According to PET-MAD-S 1.6 (machine-learned potential), CdZn4S5 (R3m) has an average volume per atom of 20.7 A^3/atom.

At the GGA-PBEsol level, LiSbS₂ (C2/c) (ε_biax = -0.5% in the (100) plane) shows an average volume per atom of 19.5 A^3/atom.